Computed values

CaHfCu$_4$Al$_2$ [P$\bar{6}$m2, No. 187], neutral Hf vacancy (V$_{Hf}$), 32-atom simulation cell, with respect to the elemental phases by r2SCAN+SOC (remark: doubtful: it includes the strain energy of another functional's geometry) -> defect formation energy 2.30 eV
Cd$_4$Zn$_4$Se$_7$Te [Pmm2, No. 25], neutral interstitial Zn (Zn$_{i}$), 32-atom simulation cell, with respect to the elemental phases by DFT (r2SCAN) -> defect formation energy 2.50 eV
HgZn$_4$STe$_4$ [Cm, No. 8], neutral interstitial Zn (Zn$_{i}$), 30-atom simulation cell, with respect to the elemental phases by r2SCAN+SOC (remark: doubtful: it includes the strain energy of another functional's geometry) -> defect formation energy 1.53 eV
Li$_2$MgZnN$_2$ [R3m, No. 160], neutral Zn antisite on the N site (Zn$_{N}$) (next to 4 Li, 3 Mg and 1 Zn), 24-atom simulation cell, with respect to the elemental phases by DFT (r2SCAN) (remark: doubtful) -> defect formation energy 7.36 eV
PbCd$_2$Hg$_2$Se$_5$ [P1, No. 1], neutral Cd vacancy (V$_{Cd}$) (site 2 of 2), 30-atom simulation cell, with respect to the elemental phases by DFT (r2SCAN) (remark: doubtful: it includes the strain energy of another functional's geometry) -> defect formation energy 2.36 eV
WMo$_3$S$_4$Te$_4$ [Pmm2, No. 25], neutral Mo antisite on the Te site (Mo$_{Te}$) (next to 3 Mo), 24-atom simulation cell, with respect to the elemental phases by MACE-MPA-0 (machine-learned potential) (remark: doubtful: it includes the strain energy of another functional's geometry) -> defect formation energy 3.22 eV
MgCoB [P4/nmm], neutral Co-on-B antisite, 24-atom cell, from the pure elements by r2SCAN+rVV10 -> defect formation energy 2.60 eV
Sc$_3$Ir$_2$Sn [P4/mmm, No. 123], neutral Ir vacancy (V$_{Ir}$), 24-atom simulation cell, with respect to the elemental phases by optPBE-vdW (remark: doubtful: it includes the strain energy of another functional's geometry) -> defect formation energy 2.53 eV
Ni$_6$BSi$_2$ [P31m, No. 157], neutral Si vacancy (V$_{Si}$), 27-atom simulation cell, with respect to the elemental phases by hybrid DFT (HSE06) (remark: doubtful: it includes the strain energy of another functional's geometry) -> defect formation energy 3.54 eV
Mg$_5$GaSn [P4/mmm, No. 123], neutral Ga antisite on the Sn site (Ga$_{Sn}$), 28-atom simulation cell, with respect to the elemental phases by PET-MAD-S 1.6 (machine-learned potential) -> defect formation energy 0.13 eV
Sb$_4$STe$_5$, neutral Sb vacancy (V$_{Sb}$) (site 3 of 4) in a sheet, 20-atom simulation cell, with respect to the elemental phases by rev-vdW-DF2 (remark: doubtful: it includes the strain energy of another functional's geometry) -> defect formation energy 1.92 eV
W$_2$MoN$_3$ [C2, No. 5], neutral N vacancy (V$_{N}$), 36-atom simulation cell, with respect to the elemental phases by r2SCAN+SOC (remark: doubtful: it includes the strain energy of another functional's geometry) -> defect formation energy 0.04 eV
NbMoS$_2$Se$_2$ [Pm, No. 6], neutral S vacancy (V$_{S}$) (site 1 of 4), 24-atom simulation cell, with respect to the elemental phases by DFT (LDA) (remark: doubtful: it includes the strain energy of another functional's geometry) -> defect formation energy 4.25 eV
YRh$_2$Sn [P6$_3$/mmc, No. 194], neutral Rh antisite on the Y site (Rh$_{Y}$), 32-atom simulation cell, with respect to the elemental phases by hybrid DFT (HSE06) (remark: doubtful: it includes the strain energy of another functional's geometry) -> defect formation energy 3.17 eV
La$_2$Pd$_3$CuAl$_4$ [P$\bar{4}$m2, No. 115], neutral Cu antisite on the Pd site (Cu$_{Pd}$) (5-fold site), 30-atom simulation cell, with respect to the elemental phases by PET-MAD-S 1.6 (machine-learned potential) -> defect formation energy 1.20 eV
W$_2$Re$_2$SSe$_7$ [P1, No. 1], neutral W antisite on the Se site (W$_{Se}$) (site 3 of 7), 24-atom simulation cell, with respect to the elemental phases by r2SCAN+rVV10 -> defect formation energy 4.90 eV
AlB$_6$N$_7$ [C2, No. 5], neutral H interstitial (H$_{i}$), 56-atom simulation cell, with respect to the elemental phases by DFT (LDA) (remark: doubtful: it includes the strain energy of another functional's geometry) -> defect formation energy 3.88 eV
V$_6$MnIn [Pm$\bar{3}$, No. 200], neutral Mn vacancy (Vac$_{Mn}$), 32-atom simulation cell, with respect to the elemental phases by DFT (r2SCAN) -> defect formation energy 2.99 eV
Zr$_4$NbCN$_4$ [R$\bar{3}$m, No. 166], neutral Nb antisite on the Zr site (Nb$_{Zr}$) (next to 6 N), 30-atom simulation cell, with respect to the elemental phases by AM05 (remark: doubtful: it includes the strain energy of another functional's geometry) -> defect formation energy 1.52 eV
In7GaP3As5 [P1], neutral Ga-on-As antisite (site 4 of 5), 32-atom cell, from the pure elements by mBEEF (remark: doubtful: it includes the strain energy of another functional's geometry) -> defect formation energy 2.15 eV
BaCaMn$_2$O$_5$ [P4/mmm, No. 123], neutral Ca antisite on the Mn site (Ca$_{Mn}$), 36-atom simulation cell, with respect to the elemental phases by r2SCAN+rVV10 (remark: not the ground state; doubtful: it includes the strain energy of another functional's geometry) -> defect formation energy -1.09 eV
La2ZrO5 [Cmcm], neutral O vacancy (next to 3 La and 1 Zr), 32-atom cell, from the pure elements by SevenNet-0+D3(BJ) (machine-learned potential) -> defect formation energy 6.53 eV
Al₄As₆GaIn [P3m1], neutral vacancy on the arsenic sublattice (site 3 of 6), relative to the pure elements, supercell of 48 atoms by DFT (r2SCAN) -> defect formation energy 4.38 eV
Ga$_3$AlN$_4$ [R3m, No. 160], neutral Ga vacancy (V$_{Ga}$) (site 2 of 3), 32-atom simulation cell, with respect to the elemental phases by DFT (r2SCAN) -> defect formation energy 7.17 eV
Ba$_2$S [P4/nmm, No. 129], neutral Ba vacancy (V$_{Ba}$) (5-fold site), supercell size: 24 atoms, chemical potential limit: S-rich by r2SCAN+SOC (remark: doubtful: it includes the strain energy of another functional's geometry) -> defect formation energy -0.30 eV
Sr$_2$MgIr$_4$Sb$_3$ [P$\bar{4}$m2, No. 115], neutral Mg antisite on the Sb site (Mg$_{Sb}$) (4-fold site), 30-atom simulation cell, with respect to the elemental phases by DFT (PBEsol) -> defect formation energy 1.08 eV
HfSnSe2Te2 [P-3m1], neutral Sn-on-Se antisite, 24-atom cell, from the pure elements by r2SCAN+D3(BJ) -> defect formation energy 1.92 eV
HfTa$_5$Mo$_6$ [Immm, No. 71], neutral Hf antisite on the Ta site (Hf$_{Ta}$) (site 1 of 3), 24-atom simulation cell, with respect to the elemental phases by DFT (PBEsol) -> defect formation energy 0.51 eV
Cd$_4$Hg$_2$Se$_3$Te$_3$ [Pm, No. 6], neutral Hg vacancy (V$_{Hg}$) (site 2 of 2), 24-atom simulation cell, with respect to the elemental phases by DFT (LDA) (remark: doubtful: it includes the strain energy of another functional's geometry) -> defect formation energy 2.13 eV
Sc2CuAl [P4/mmm], neutral Cu vacancy, 32-atom cell, from the pure elements by MACE-MPA-0 (machine-learned potential) -> defect formation energy 1.14 eV
MgIn$_2$Se$_4$ [P$\bar{4}$2m, No. 111], neutral In antisite on the Mg site (In$_{Mg}$), 28-atom simulation cell, with respect to the elemental phases by SevenNet-0 (machine-learned potential) -> defect formation energy 1.10 eV
Hf$_3$Co$_4$Si$_4$ [Immm, No. 71], neutral Hf vacancy (V$_{Hf}$) (6-fold site), 33-atom simulation cell, with respect to the elemental phases by hybrid DFT (HSE06) (remark: doubtful: it includes the strain energy of another functional's geometry) -> defect formation energy 4.31 eV